Calculated properties

rhombohedral PdPtSTe (R3m, no. 160) by optB88-vdW → density of states within about 0.2 eV of the Fermi level 0.606 states/eV per atom, mean Fermi velocity 5.624 10⁵ m/s